* Cu2ZnHfS2Te2 (#42), P = 4 GPa: AM05 volume per atom 21.6 Å³ per atom
* Ba2Mg2Bi2O (#194): PET-OMat-S (machine-learned potential) (remark: without LO-TO splitting) highest phonon wavenumber at q = 0 (without LO–TO splitting) 608 1/cm